Calculated properties

HISS run on C in Fd-3m, no. 227, B–vacancy pair (Vac(C)–B(C)), net spin 1 μB at charge -2 and 0 μB at charge -3 (remark: the pair isn't bound at some charges; an unsure charge correction; such values missed their lab check) finished: Franck–Condon relaxation energy in charge state -2 after a vertical transition from charge state -3 = 0.22 eV, SHR in charge state -2, from the geometry of charge state -3 = 3.2, effective harmonic phonon energy of the q = -2 potential energy curve in the -2/-3 configuration coordinate diagram = 69 meV, Franck–Condon relaxation energy in charge state -3 after a vertical transition from charge state -2 = 0.18 eV, SHR in charge state -3, from the geometry of charge state -2 = 3.0, effective harmonic phonon energy of the q = -3 potential energy curve in the -2/-3 configuration coordinate diagram = 61 meV
HSE06 run on diamond cubic Si in Fd-3m, no. 227, C–Ge complex (C(i)–Ge(Si)), net spin 0 μB at charge 0 and 1 μB at charge -1 (remark: such values missed their lab check) finished: Franck–Condon relaxation energy in charge state 0 after a vertical transition from charge state -1 = 0.18 eV, SHR in charge state 0, from the geometry of charge state -1 = 8.5, effective harmonic phonon energy of the q = 0 potential energy curve in the 0/-1 configuration coordinate diagram = 21 meV, Franck–Condon relaxation energy in charge state -1 after a vertical transition from charge state 0 = 0.07 eV, SHR in charge state -1, from the geometry of charge state 0 = 3.5, effective harmonic phonon energy of the q = -1 potential energy curve in the 0/-1 configuration coordinate diagram = 19 meV
DD-r2SCAN run on fluorite CaF2, O substituting for F (O(F)), net spin 1 μB at charge +2 and 0 μB at charge +1 (remark: such values missed their lab check) finished: Franck–Condon relaxation energy in charge state +2 after a vertical transition from charge state +1 = 2.21 eV, SHR in charge state +2, from the geometry of charge state +1 = 64, effective harmonic phonon energy of the q = +2 potential energy curve in the +2/+1 configuration coordinate diagram = 30 meV, Franck–Condon relaxation energy in charge state +1 after a vertical transition from charge state +2 = 2.40 eV, SHR in charge state +1, from the geometry of charge state +2 = 70, effective harmonic phonon energy of the q = +1 potential energy curve in the +2/+1 configuration coordinate diagram = 30 meV
r2SCAN run on β-Si3N4, Hf–Ge complex (Hf(Si)–Ge(Si)), net spin 0 μB at charge 0 and 1 μB at charge -1 (remark: one charge is never the lowest (negative U); the pair isn't bound at some charges; such values missed their lab check) finished: Franck–Condon relaxation energy in charge state 0 after a vertical transition from charge state -1 = 1.12 eV, SHR in charge state 0, from the geometry of charge state -1 = 26, effective harmonic phonon energy of the q = 0 potential energy curve in the 0/-1 configuration coordinate diagram = 37 meV, Franck–Condon relaxation energy in charge state -1 after a vertical transition from charge state 0 = 0.87 eV, SHR in charge state -1, from the geometry of charge state 0 = 21, effective harmonic phonon energy of the q = -1 potential energy curve in the 0/-1 configuration coordinate diagram = 34 meV
HSE06 run on MgO in Fm-3m, B on Mg's site, net spin 1 μB at charge 0 and 0 μB at charge -1 (remark: from an extrapolated curve; such values missed their lab check) finished: Franck–Condon relaxation energy in charge state -1 after a vertical transition from charge state 0 = 1.64 eV
HSE06 run on monoclinic HfO2, H–Sn complex (H(i)–Sn(Hf)), net spin 1 μB at charge 0 and 0 μB at charge -1, in a metastable form at charge 0 (remark: one charge is never the lowest (negative U); it has rearranged away from the named sites; such values missed their lab check) finished: Franck–Condon relaxation energy in charge state 0 after a vertical transition from charge state -1 = 1.60 eV, Franck–Condon relaxation energy in charge state -1 after a vertical transition from charge state 0 = 1.91 eV
r2SCAN run on cubic Sc2O3 in Ia-3, vacancy of Sc, on the Sc site with 6 O neighbours at a mean 2.12 Å, net spin 1 μB at charge 0 and 0 μB at charge -1 (remark: one charge is never the lowest (negative U); such values missed their lab check) finished: Franck–Condon relaxation energy in charge state 0 after a vertical transition from charge state -1 = 1.04 eV, SHR in charge state 0, from the geometry of charge state -1 = 20, effective harmonic phonon energy of the q = 0 potential energy curve in the 0/-1 configuration coordinate diagram = 45 meV, Franck–Condon relaxation energy in charge state -1 after a vertical transition from charge state 0 = 1.40 eV, SHR in charge state -1, from the geometry of charge state 0 = 27, effective harmonic phonon energy of the q = -1 potential energy curve in the 0/-1 configuration coordinate diagram = 46 meV
HSE06 run on wurtzite AlN in P63mc, Be on Al's site next to a vacancy of N, net spin 1 μB at charge +1 and 0 μB at charge 0 (remark: such values missed their lab check) finished: Franck–Condon relaxation energy in charge state +1 after a vertical transition from charge state 0 = 1.09 eV, SHR in charge state +1, from the geometry of charge state 0 = 28, effective harmonic phonon energy of the q = +1 potential energy curve in the +1/0 configuration coordinate diagram = 35 meV, Franck–Condon relaxation energy in charge state 0 after a vertical transition from charge state +1 = 1.21 eV, SHR in charge state 0, from the geometry of charge state +1 = 25, effective harmonic phonon energy of the q = 0 potential energy curve in the +1/0 configuration coordinate diagram = 43 meV
HISS run on monoclinic Ga2O3, vacancy–S complex (Vac(O)–S(O)), on the O site with 3 Ga neighbours at a mean 1.91 Å and the O site with 4 Ga neighbours at a mean 2.01 Å, net spin 1 μB at charge +3 and 0 μB at charge +2 (remark: one charge is never the lowest (negative U); the same atoms are lower as another defect; the pair isn't bound at some charges; such values missed their lab check) finished: Franck–Condon relaxation energy in charge state +3 after a vertical transition from charge state +2 = 1.15 eV, SHR in charge state +3, from the geometry of charge state +2 = 31, effective harmonic phonon energy of the q = +3 potential energy curve in the +3/+2 configuration coordinate diagram = 31 meV, Franck–Condon relaxation energy in charge state +2 after a vertical transition from charge state +3 = 1.53 eV, SHR in charge state +2, from the geometry of charge state +3 = 36, effective harmonic phonon energy of the q = +2 potential energy curve in the +3/+2 configuration coordinate diagram = 38 meV
r2SCAN run on sapphire (Al2O3), Nb substituting for Al (Nb(Al)), net spin 0 μB at charge +2 and 1 μB at charge +1 (remark: such values missed their lab check) finished: Franck–Condon relaxation energy in charge state +2 after a vertical transition from charge state +1 = 1.16 eV, SHR in charge state +2, from the geometry of charge state +1 = 14, effective harmonic phonon energy of the q = +2 potential energy curve in the +2/+1 configuration coordinate diagram = 71 meV, Franck–Condon relaxation energy in charge state +1 after a vertical transition from charge state +2 = 1.19 eV, SHR in charge state +1, from the geometry of charge state +2 = 15, effective harmonic phonon energy of the q = +1 potential energy curve in the +2/+1 configuration coordinate diagram = 71 meV
HISS run on argutite (GeO2), O vacancy defect (Vac(O)), net spin 1 μB at charge +1 and 0 μB at charge 0 (remark: one charge is never the lowest (negative U); such values missed their lab check) finished: Franck–Condon relaxation energy in charge state +1 after a vertical transition from charge state 0 = 1.60 eV, SHR in charge state +1, from the geometry of charge state 0 = 40, effective harmonic phonon energy of the q = +1 potential energy curve in the +1/0 configuration coordinate diagram = 35 meV, Franck–Condon relaxation energy in charge state 0 after a vertical transition from charge state +1 = 1.39 eV, SHR in charge state 0, from the geometry of charge state +1 = 32, effective harmonic phonon energy of the q = 0 potential energy curve in the +1/0 configuration coordinate diagram = 37 meV
HISS run on 4H-SiC, C–Sc complex (C(i)–Sc(Si)), on the quasi-cubic site of Si, net spin 0 μB at charge +1 and 1 μB at charge 0 (remark: a lower electronic state was found; such values missed their lab check) finished: Franck–Condon relaxation energy in charge state +1 after a vertical transition from charge state 0 = 0.83 eV, SHR in charge state +1, from the geometry of charge state 0 = 20, effective harmonic phonon energy of the q = +1 potential energy curve in the +1/0 configuration coordinate diagram = 39 meV, Franck–Condon relaxation energy in charge state 0 after a vertical transition from charge state +1 = 0.80 eV, SHR in charge state 0, from the geometry of charge state +1 = 16, effective harmonic phonon energy of the q = 0 potential energy curve in the +1/0 configuration coordinate diagram = 47 meV
DD-r2SCAN run on 2H-WS2 in P63/mmc, no. 194, Ti substituting for W (Ti(W)), net spin 1 μB at charge -1 and 0 μB at charge -2 (remark: an unsure charge correction; such values missed their lab check) finished: Franck–Condon relaxation energy in charge state -1 after a vertical transition from charge state -2 = 0.02 eV, SHR in charge state -1, from the geometry of charge state -2 = 0.95, effective harmonic phonon energy of the q = -1 potential energy curve in the -1/-2 configuration coordinate diagram = 18 meV, Franck–Condon relaxation energy in charge state -2 after a vertical transition from charge state -1 = 0.02 eV, SHR in charge state -2, from the geometry of charge state -1 = 0.98, effective harmonic phonon energy of the q = -2 potential energy curve in the -1/-2 configuration coordinate diagram = 18 meV
HSE06 run on rutile TiO2 in P42/mnm, Tc on Ti's site, net spin 3 μB at charge -2 and 4 μB at charge -3 (remark: depends on the cell's size; from an extrapolated curve; such values missed their lab check) finished: Franck–Condon relaxation energy in charge state -2 after a vertical transition from charge state -3 = 0.86 eV, SHR in charge state -2, from the geometry of charge state -3 = 20
HSE06 run on zinc-blende ZnS in F-43m, no. 216, Ag substituting for Zn (Ag(Zn)), net spin 2 μB at charge +1 and 1 μB at charge 0 (remark: from an extrapolated curve; such values missed their lab check) finished: Franck–Condon relaxation energy in charge state +1 after a vertical transition from charge state 0 = 0.16 eV, SHR in charge state +1, from the geometry of charge state 0 = 8.5
HISS run on m-ZrO2, Ga substituting for Zr (Ga(Zr)), net spin 3 μB at charge +2 and 2 μB at charge +1 (remark: the same atoms are lower as another defect; such values missed their lab check) finished: Franck–Condon relaxation energy in charge state +2 after a vertical transition from charge state +1 = 1.29 eV, SHR in charge state +2, from the geometry of charge state +1 = 32, effective harmonic phonon energy of the q = +2 potential energy curve in the +2/+1 configuration coordinate diagram = 36 meV, Franck–Condon relaxation energy in charge state +1 after a vertical transition from charge state +2 = 1.39 eV, SHR in charge state +1, from the geometry of charge state +2 = 32, effective harmonic phonon energy of the q = +1 potential energy curve in the +2/+1 configuration coordinate diagram = 38 meV
HISS run on tetragonal SrTiO3 in I4/mcm, Mn on Ti's site, net spin 3 μB at charge 0 and 4 μB at charge -1 (remark: depends on the cell's size; may include a distortion of the host itself; such values missed their lab check) finished: Franck–Condon relaxation energy in charge state 0 after a vertical transition from charge state -1 = 1.41 eV, SHR in charge state 0, from the geometry of charge state -1 = 32, effective harmonic phonon energy of the q = 0 potential energy curve in the 0/-1 configuration coordinate diagram = 38 meV, Franck–Condon relaxation energy in charge state -1 after a vertical transition from charge state 0 = 1.57 eV, SHR in charge state -1, from the geometry of charge state 0 = 34, effective harmonic phonon energy of the q = -1 potential energy curve in the 0/-1 configuration coordinate diagram = 41 meV
HISS run on ordered Hf0.5Zr0.5O2 in Pc, no. 7, vacancy–La complex (Vac(O)–La(Zr)), on the O site with 1 Hf + 2 Zr neighbours at a mean 2.11 Å, net spin 0 μB at charge -1 and 1 μB at charge -2 (remark: one charge is never the lowest (negative U); such values missed their lab check) finished: Franck–Condon relaxation energy in charge state -1 after a vertical transition from charge state -2 = 0.94 eV, SHR in charge state -1, from the geometry of charge state -2 = 24, effective harmonic phonon energy of the q = -1 potential energy curve in the -1/-2 configuration coordinate diagram = 32 meV, Franck–Condon relaxation energy in charge state -2 after a vertical transition from charge state -1 = 0.82 eV, SHR in charge state -2, from the geometry of charge state -1 = 21, effective harmonic phonon energy of the q = -2 potential energy curve in the -1/-2 configuration coordinate diagram = 31 meV
HSE06 run on InGaZnO4 in P2/m, Hf on In's site next to interstitial F, with its cations ordered, on the In site with 6 O neighbours at a mean 2.19 Å, net spin 0 μB at charge +2 and 1 μB at charge +1 (remark: the same atoms are lower as another defect; from an extrapolated curve; such values missed their lab check) finished: Franck–Condon relaxation energy in charge state +2 after a vertical transition from charge state +1 = 2.05 eV, SHR in charge state +2, from the geometry of charge state +1 = 43, Franck–Condon relaxation energy in charge state +1 after a vertical transition from charge state +2 = 3.95 eV, SHR in charge state +1, from the geometry of charge state +2 = 120
HSE06 run on hexagonal La2O3, F substituting for O (F(O)), on the O site with 6 La neighbours at a mean 2.73 Å, net spin 0 μB at charge +1 and 1 μB at charge 0 (remark: such values missed their lab check) finished: Franck–Condon relaxation energy in charge state +1 after a vertical transition from charge state 0 = 1.02 eV, SHR in charge state +1, from the geometry of charge state 0 = 29, effective harmonic phonon energy of the q = +1 potential energy curve in the +1/0 configuration coordinate diagram = 29 meV, effective harmonic phonon energy of the q = 0 potential energy curve in the +1/0 configuration coordinate diagram = 27 meV
HISS run on zinc-blende ZnSe in F-43m, no. 216, Cr substituting for Zn (Cr(Zn)), net spin 4 μB at charge 0 and 5 μB at charge -1 (remark: such values missed their lab check) finished: Franck–Condon relaxation energy in charge state 0 after a vertical transition from charge state -1 = 0.22 eV, SHR in charge state 0, from the geometry of charge state -1 = 13, effective harmonic phonon energy of the q = 0 potential energy curve in the 0/-1 configuration coordinate diagram = 14 meV, Franck–Condon relaxation energy in charge state -1 after a vertical transition from charge state 0 = 0.23 eV, SHR in charge state -1, from the geometry of charge state 0 = 13, effective harmonic phonon energy of the q = -1 potential energy curve in the 0/-1 configuration coordinate diagram = 15 meV
HSE06 run on wurtzite GaN in P63mc, no. 186, Ge–F complex (Ge(Ga)–F(N)), net spin 1 μB at charge +2 and 0 μB at charge +1 (remark: one charge is never the lowest (negative U); the pair isn't bound at some charges; such values missed their lab check) finished: Franck–Condon relaxation energy in charge state +2 after a vertical transition from charge state +1 = 0.99 eV, SHR in charge state +2, from the geometry of charge state +1 = 29, effective harmonic phonon energy of the q = +2 potential energy curve in the +2/+1 configuration coordinate diagram = 31 meV, Franck–Condon relaxation energy in charge state +1 after a vertical transition from charge state +2 = 1.01 eV, SHR in charge state +1, from the geometry of charge state +2 = 29, effective harmonic phonon energy of the q = +1 potential energy curve in the +2/+1 configuration coordinate diagram = 32 meV
HISS run on α-quartz SiO2, Cu–B complex (Cu(i)–B(Si)), net spin 1 μB at charge -1 and 0 μB at charge -2, in a metastable form at charge -2 (remark: one charge is never the lowest (negative U); such values missed their lab check) finished: Franck–Condon relaxation energy in charge state -1 after a vertical transition from charge state -2 = 1.56 eV, SHR in charge state -1, from the geometry of charge state -2 = 36, effective harmonic phonon energy of the q = -1 potential energy curve in the -1/-2 configuration coordinate diagram = 37 meV, Franck–Condon relaxation energy in charge state -2 after a vertical transition from charge state -1 = 1.71 eV, SHR in charge state -2, from the geometry of charge state -1 = 37, effective harmonic phonon energy of the q = -2 potential energy curve in the -1/-2 configuration coordinate diagram = 41 meV
HISS run on zinc-blende GaAs, vacancy–Si complex (Vac(Ga)–Si(As)), net spin 0 μB at charge 0 and 1 μB at charge -1 (remark: it has rearranged away from the named sites; the same atoms are lower as another defect; one charge is never the lowest (negative U); such values missed their lab check) finished: Franck–Condon relaxation energy in charge state -1 after a vertical transition from charge state 0 = 0.85 eV